r2SCAN meta-GGA run on Rb2KEuF6 (P21/c) finished: mean Bader charge on rubidium atoms = 0.91 e, mean Bader charge on potassium atoms = 0.89 e, mean Bader charge on europium atoms = 2.25 e, mean Bader charge on fluorine atoms = -0.83 e